DFT results

We ran ωB97X-D3(BJ) on gaseous PtHMe(cod) (name: (1,5-cyclooctadiene)hydrido(methyl)platinum) and found that its Hirshfeld charge on the Pt atom is 0.27 e, its Hirshfeld charge on the lone H on the central Pt is -0.11 e, its Hirshfeld charge on the methyl ligand is -0.22 e and its Hirshfeld charge on the 1,5-cyclooctadiene ligand is 0.05 e.